Computed values

Formula & Space group & Functional & Remark & E_mix (ref. NbPd3 and NbGa3, both I4/mmm) [meV atom⁻¹] \\
\hline
orthorhombic NbGaPd2 & #22 & r²SCAN & doubtful: the cell and its end members may not have kept one structure & 36.37 \\